Task: estimate the optB86b-vdW result for the cadmium iodide CdI (P-3m1, #164).
Answer: D_calc 5.32 g/cm3 and E_hull (compound itself excluded from the hull) 45 meV atom⁻¹

Task: estimate the r2SCAN, static, by perturbation theory result for CsRb2(BH4)3 (Imm2, #44).
Answer: static Kurtz–Perry effective NLO coefficient dKP 0.72 pm/V and maximum co-polarised NLO coefficient d in the static limit 0.99 pm/V

Task: estimate the PBEsol, of the electrons alone, at long wavelengths result for scheelite holmium vanadate.
Answer: refractive index (RI) 2.265 and birefringence δ 0.107

Q: What does DFT-r2SCAN give for Cd2B2O5 (P-1) (remark: without LO-TO splitting)?
A: The maximum zone-center phonon frequency (no LO-TO splitting) is 1418 cm⁻¹.

Task: estimate the DFT-r2SCAN result for LiSrSCl (P4/mmm, #123).
Answer: formation energy -2.15 eV per atom

Task: estimate the DFT-r2SCAN result for NbBr2F2 (I4/mmm, #139).
Answer: minimum plasma frequency over polarization directions 0.30 eV, solar absorptivity of a planar surface 81 %, quasi-static Q_LSPR (−ε1/ε2) at 633 nm 0.00, reflectivity at 633 nm 20 % and luminous transmittance in daylight (10 nm film) 78 %

Task: estimate the DFT-HSE06 result for the barium lead fluoride BaPbF4 (R-3m, #166).
Answer: magnetic moment 0.00 Bohr magnetons per atom

Task: estimate the DFT-r2SCAN result for Zr2BCl2 (P-3m1, #164).
Answer: width of the spectral range with hyperbolic behavior 0.89 eV, metric chroma (C*) 19, L* value 59, color coordinate a* 13, CIELAB b* 14 and minimum plasma frequency over polarization directions 0.48 eV

Task: estimate the linear response in PBEsol result for Sc2OsIn intermetallic (Fm-3m, #225).
Answer: electron-phonon coupling parameter λel-ph 0.36

Task: estimate the r2SCAN+rVV10 result for the barium iodide BaI4 (Cmcm, #63).
Answer: D_calc 5.03 g/cm3 and cohesive energy 2.83 eV per atom

Q: What does DFT-r2SCAN give for KIrSeS (P3m1, #156)?
A: The magnetic moment is 0.00 Bohr magnetons per atom.

Task: estimate the r2SCAN+rVV10 result for the lithium copper niobium oxide LiCuNb2O6 (R3, #146).
Answer: D_calc 5.45 g/cm3, E_hull (compound itself excluded from the hull) 49 meV atom⁻¹ and cohesive energy 6.12 eV per atom

Task: estimate the r2SCAN+rVV10 result for AgAu(SeO4)2 (P1, #1).
Answer: formation energy -0.49 eV per atom

Task: estimate the DFT-r2SCAN result for the sodium lutetium palladium oxide NaLuPd6O8 (Pm-3, #200).
Answer: D_calc 8.46 g/cm3, E_hull (compound itself excluded from the hull) -20 meV atom⁻¹, cohesive energy 4.55 eV per atom and N(EF) 0.14 per eV per atom

Q: What does r2SCAN, harmonic give for the lutetium gold silicide LuAuSi (P-6m2, #187)?
A: The lowest zone-center optical phonon frequency from r2SCAN (imaginary modes shown as negative) is 88 cm⁻¹, the highest zone-centre mode frequency from r²SCAN, neglecting LO–TO splitting is 305 cm⁻¹, the lowest r2SCAN vibrational frequency among modes that double the unit cell (negative for an imaginary mode) is 33 cm⁻¹, the r2SCAN imaginary soft-mode frequency (most negative value, 0 if none) is 0 cm⁻¹, the maximum phonon frequency (r2SCAN) is 360 cm⁻¹ and the r²SCAN mean phonon frequency is 155 cm⁻¹.

Q: What does r2SCAN, of the electrons alone, at long wavelengths give for alpha-boric oxide (P3121, #152)?
A: The refractive index (RI) is 1.641 and the birefringence δ is 0.018.
Experimentally, it has a refractive index of 1.648 (hexagonal, at 589 nm) and a size of the birefringence of 0.033 (hexagonal).